DFT results

Within PBE+D3, the (010) surface of InGa2PSb2 in Imm2 (8.6 Å film) is found to have a valence band maximum below the vacuum level of 4.3 eV.
Within WC, the (10-10) surface of CdSn2Te3 in P-3m1 (7.8 Å film) is found to have a valence band maximum below the vacuum level of 4.6 eV.
The (110) surface of NbN in I41md (7.2 Å film) was studied in PW91, where its valence band maximum below the vacuum level equals 2.8 eV.
The (110) facet of ordered PbS0.5Se0.5 in P2/m, no. 10 (11.0 Å film) was studied in r2SCAN meta-GGA, where its valence band maximum below the vacuum level equals 4.9 eV.
The (11-20) facet of GeSeSn2Te2 in P3m1, no. 156 (6.4 Å film) was studied in TPSS, where its valence band maximum below the vacuum level equals 4.8 eV.
Within HSE06 hybrid DFT, the (110) surface of MgO in Fm-3m (22.3 Å film) is found to have a valence band maximum below the vacuum level of 5.7 eV. Experimentally, MgO (Fm-3m) has an ionisation energy of 6.7 eV (MIES).
The (100) facet of θ-aluminum(III) oxide in C2/m, no. 12 (11.5 Å film) was studied in HSE06 hybrid DFT, where its valence band maximum below the vacuum level equals 8.2 eV.
The (001) facet of monoclinic hafnium(IV) oxide in P21/c, no. 14 (5.2 Å film) was studied in HSEsol (remark: doubtful: the cells may differ in a second way, such as a distortion that only some of them made, so their differences needn't come from the stated change), where its valence band maximum below the vacuum level equals 8.3 eV.
The (10-10) surface of wurtzite CdTe in P63mc (4.0 Å film) was studied in HSE06@PBE, where its valence band maximum below the vacuum level equals 5.7 eV. Experimentally, CdTe (phase not stated) has an ionisation energy of 5.78 eV (photothreshold).
Within PBEsol+D3, a sheet of As2Te3 in C2/m (2 layers) is found to have a valence band maximum below the vacuum level of 4.8 eV.
Within GGA-PBE, the (100) facet of matlockite-type barium hydride chloride (4.3 Å film) is found to have a valence band maximum below the vacuum level of 5.4 eV.
A (010) film of SnSiO4 (about 9 Å thick ({100} on the underlying tetragonal axes), with S for the outermost O) was studied in GGA-PBEsol, where its valence band maximum below the vacuum level equals 5.5 eV.
The (11-20) facet of ordered Sc0.5In0.5N in R-3m, no. 166 (6.5 Å film) was studied in GGA-PBEsol, where its valence band maximum below the vacuum level equals 4.4 eV.
Within PBE+U, the (110) surface of MgZnO2 in P4/mmm (12.6 Å film) is found to have a valence band maximum below the vacuum level of 4.6 eV.
A two-dimensional (2D) nanosheet of PbS2Sn in Amm2, no. 38 (2 layers) was studied in r²SCAN+rVV10 (remark: doubtful), where its valence band maximum below the vacuum level equals 3.4 eV.
The (100) facet of BGeLiO4 in I-4, no. 82 (11.3 Å film) was studied in GGA-PBEsol, where its valence band maximum below the vacuum level equals 7.2 eV.